Computed values

1. Ca₂Cu₂O₂S₂Zn (space group I4/mmm, #139): MACE-MPA-0 (machine-learned potential) arithmetic mean of the Voigt and Reuss shear moduli 42.46 GPa, E_VRH 108.7 GPa, C11 172.4 GPa, C12 79.03 GPa, C13 40.60 GPa, C33 107.9 GPa
2. BaF2 (space group P63/mmc): WC effective mass of electrons 0.60 mₑ